DFT (PBEsol) predicts that GaN6Y5 (space group P-6m2) has a mass density of 5.180 g/cm³, a mean nearest-neighbour distance of 2.249 Å, a cell length a of 3.940 Å, a unit cell dimension c of 14.27 Å and an average distance from the Y site to its 4 nearest neighbors of 2.294 Å. r2SCAN meta-GGA predicts that Al3N7Sc4 (space group R-3m) (R-3m configuration, 43% heteroatomic pairs) has a mass density of 4.222 g/cm³, a mean nearest-neighbour distance of 2.137 Å, a cell length a of 3.062 Å and a unit cell dimension c of 52.15 Å. DFT (PBE) gives Sr2FeOsO6 (space group P4/mmm) (P4/mmm order with 33% unlike pairs) a mass density of 6.941 g/cm³ and a mean nearest-neighbour distance of 2.100 Å. rVV10 gives LaNbO6Pb2 (space group Pmm2) a mass density of 6.939 g/cm³, a mean nearest-neighbour distance of 2.109 Å, a cell length a of 4.039 Å, a lattice parameter b of 8.049 Å, a unit cell dimension c of 5.464 Å and an average distance from the La site to its 5 nearest neighbors of 2.342 Å. DFT (PBEsol) gives Cu3Au-type Au3Pd (-1.5% [001] uniaxial strain) a mass density of 17.74 g/cm³, a mean nearest-neighbour distance of 2.837 Å, a smallest first-neighbour distance of palladium of 2.837 Å, a maximum first-shell Pd–neighbour separation r_max of 2.868 Å and a mean transverse normal strain of 0.690 %. DFT (PBE) gives Ni5CuSb2 (space group Amm2) a mass density of 9.376 g/cm³, a mean nearest-neighbour distance of 2.573 Å, a cell length a of 4.280 Å, a lattice parameter b of 5.384 Å, a unit cell dimension c of 9.230 Å and an average distance from the Sb site to its 12 nearest neighbors of 2.675 Å. DFT (PBEsol) predicts that TlRbNiF4 (space group I4mm) has a mass density of 6.231 g/cm³, a mean nearest-neighbour distance of 2.233 Å, a cell length a of 4.058 Å, a unit cell dimension c of 13.74 Å and an average distance from the Rb site to its 9 nearest neighbors of 2.880 Å. DFT (PBE) gives AsCl2Cu3P2 (space group Fmm2) a mass density of 4.003 g/cm³, a mean nearest-neighbour distance of 2.310 Å, a cell length a of 6.669 Å, a lattice parameter b of 8.052 Å, a unit cell dimension c of 12.31 Å and an average distance from the As site to its 2 nearest neighbors of 2.290 Å. DFT (PBEsol) gives Ba2O6SnZr (space group P4/mmm) a mass density of 6.726 g/cm³, a mean nearest-neighbour distance of 2.238 Å, a cell length a of 4.166 Å, a unit cell dimension c of 8.261 Å and an average distance from the Sn site to its 6 nearest neighbors of 2.071 Å. DFT (PBE) predicts that AlGaN3Sc (space group I4mm) has a mass density of 5.056 g/cm³, a mean nearest-neighbour distance of 2.043 Å, a cell length a of 3.079 Å, a unit cell dimension c of 12.73 Å and an average distance from the Ga site to its 6 nearest neighbors of 2.162 Å. DFT (PBE) gives Nb3O8W (space group Pmmm) a mass density of 6.918 g/cm³, a mean nearest-neighbour distance of 2.019 Å, a cell length a of 2.857 Å, a lattice parameter b of 7.033 Å, a unit cell dimension c of 7.056 Å and an average distance from the Nb site to its 6 nearest neighbors of 2.064 Å. DFT (PBEsol) predicts that Ta2TiW (space group C2/c) has a mass density of 14.75 g/cm³, a mean nearest-neighbour distance of 2.787 Å, a cell length a of 6.434 Å, a lattice parameter b of 9.106 Å, a unit cell dimension c of 5.574 Å and a β angle of the conventional unit cell of 125.1 °. DFT (PBEsol) predicts that CdPbS2 (space group Pmmn) has a mass density of 7.006 g/cm³, a mean nearest-neighbour distance of 2.728 Å, a cell length a of 3.952 Å, a lattice parameter b of 5.781 Å, a unit cell dimension c of 7.961 Å and an average distance from the Cd site to its 6 nearest neighbors of 2.751 Å. DFT (PBE) gives technetium mononitride (space group Fm-3m) a mass density of 9.351 g/cm³, a mean nearest-neighbour distance of 2.150 Å, a cell length a of 4.300 Å and a min. NN distance for Tc of 2.150 Å. DFT (PBEsol) predicts that CoIrMnNi5 (space group Pmmm) has a mass density of 11.15 g/cm³, a mean nearest-neighbour distance of 2.483 Å, a cell length a of 3.599 Å, a lattice parameter b of 4.981 Å, a unit cell dimension c of 4.982 Å and an average distance from the Ir site to its 12 nearest neighbors of 2.512 Å. DFT-LDA gives AsB4NSb2 (space group R3m) a mass density of 5.644 g/cm³, a mean nearest-neighbour distance of 1.940 Å, a cell length a of 3.403 Å, a unit cell dimension c of 33.06 Å and a B-site bond distance averaged over the first neighbor shell of 2.045 Å. DFT (PBE) predicts that ordered Ge0.2Sn0.8Se0.2Te0.8 (space group I4mm) has a mass density of 6.036 g/cm³, a mean nearest-neighbour distance of 2.960 Å, a cell length a of 4.442 Å, a unit cell dimension c of 31.70 Å and an average distance from the Ge site to its 6 nearest neighbors of 3.127 Å. DFT (PBE) predicts that B2 MgLi (space group Pm-3m) has a mass density of 1.285 g/cm³, a mean nearest-neighbour distance of 2.971 Å, a cell length a of 3.431 Å and an average distance from the Li site to its 8 nearest neighbors of 2.971 Å. DFT (PBEsol) gives Ag2MgSiTe4 (space group Aem2) a mass density of 5.287 g/cm³, a mean nearest-neighbour distance of 2.630 Å, a cell length a of 8.749 Å, a lattice parameter b of 8.887 Å and a unit cell dimension c of 12.58 Å. PBE+D3(BJ) gives ordered ZrS1.5Se0.5 (space group P-6m2) a mass density of 4.441 g/cm³, a mean nearest-neighbour distance of 2.595 Å, a cell length a of 3.571 Å, a unit cell dimension c of 24.21 Å and an average distance from the Zr site to its 6 nearest neighbors of 2.608 Å. DFT (PBEsol) predicts that ordered In0.5Al0.5N (space group P4/mmm) has a mass density of 6.574 g/cm³, a mean nearest-neighbour distance of 2.205 Å, a cell length a of 3.119 Å, a unit cell dimension c of 4.410 Å and an average distance from the Al site to its 6 nearest neighbors of 2.205 Å. r2SCAN meta-GGA predicts that Al8CaZr (space group C2/m) has a mass density of 2.973 g/cm³, a mean nearest-neighbour distance of 2.727 Å, a cell length a of 12.91 Å, a lattice parameter b of 4.512 Å, a unit cell dimension c of 7.068 Å and a β angle of the conventional unit cell of 109.6 °. DFT (PBE) predicts that hafnium dioxide (space group P42/nmc) has a mass density of 10.28 g/cm³, a mean nearest-neighbour distance of 2.074 Å, a cell length a of 3.603 Å, a unit cell dimension c of 5.241 Å and a min. NN distance for Hf of 2.074 Å. In experiments on HfO2 (phase not stated), the density is 10.1 g/cm³. DFT (PBEsol) gives NiCuSn (space group P3m1) a mass density of 8.214 g/cm³, a mean nearest-neighbour distance of 2.508 Å, a cell length a of 3.661 Å, a unit cell dimension c of 8.393 Å and an average distance from the Sn site to its 12 nearest neighbors of 2.986 Å. DFT (PBEsol) gives Co3Pd (space group P4/mmm) a mass density of 10.19 g/cm³, a mean nearest-neighbour distance of 2.462 Å, a cell length a of 2.563 Å, a unit cell dimension c of 7.024 Å and an average distance from the Pd site to its 12 nearest neighbors of 2.603 Å. PBE+D3(BJ) gives ordered TaMoSe3.5Te0.5 (space group Pm) a mass density of 8.096 g/cm³, a mean nearest-neighbour distance of 2.573 Å, a cell length a of 5.854 Å, a lattice parameter b of 3.339 Å, a unit cell dimension c of 12.95 Å and a β angle of the conventional unit cell of 90.13 °. DFT (PBEsol) predicts that NbO6Pb2Ti (space group Amm2) has a mass density of 8.504 g/cm³, a mean nearest-neighbour distance of 2.083 Å, a cell length a of 3.999 Å, a lattice parameter b of 7.977 Å, a unit cell dimension c of 7.971 Å and an average distance from the Nb site to its 6 nearest neighbors of 2.000 Å. DFT (PBEsol) predicts that In2LaO6Sc (space group P-6m2) has a mass density of 5.806 g/cm³, a mean nearest-neighbour distance of 2.165 Å, a cell length a of 3.627 Å, a unit cell dimension c of 12.79 Å and an average distance from the La site to its 5 nearest neighbors of 2.237 Å. DFT (PBE) gives AgNi2Sn (space group Fm-3m) a mass density of 9.622 g/cm³, a mean nearest-neighbour distance of 2.681 Å, a cell length a of 6.192 Å and an average distance from the Ag site to its 8 nearest neighbors of 2.681 Å. DFT (PBEsol) predicts that In2Te5 (space group I4/m) has a mass density of 6.195 g/cm³, a mean nearest-neighbour distance of 2.856 Å, a cell length a of 7.987 Å, a unit cell dimension c of 7.292 Å and an average distance from the In site to its 4 nearest neighbors of 2.829 Å. PBE+D3(BJ) gives O8Sn5Zn3 (space group P4mm) a mass density of 5.630 g/cm³, a mean nearest-neighbour distance of 2.144 Å, a cell length a of 3.889 Å, a unit cell dimension c of 17.89 Å and an average distance from the Zn site to its 4 nearest neighbors of 2.007 Å. DFT (PBEsol) predicts that Cr2AgTe4 (space group Fd-3m) (-0.5% biaxial strain in the (001) plane) has a mass density of 6.713 g/cm³, a mean nearest-neighbour distance of 2.680 Å, a smallest first-neighbour distance of tellurium of 2.678 Å, a maximum first-shell Te–neighbour separation r_max of 2.688 Å and a lattice strain perpendicular to the (001) planes of 0.656 %.